Simulation summary

1. tetragonal LaCoGe in No. 129: r²SCAN bulk modulus 63 GPa
2. orthorhombic NbPt₃ in No. 59: r2SCAN+rVV10 bulk modulus 282 GPa
3. orthorhombic Hg₂ZnS₃ in No. 36: r²SCAN bulk modulus 64 GPa
4. hexagonal LiTa₃Si₆N₁₂ in No. 193: r²SCAN bulk modulus 119 GPa